formula; space group; theory; average volume per atom [Å³/atom]
NiGaSi2O6; R3, #146; DFT-r2SCAN; 9.3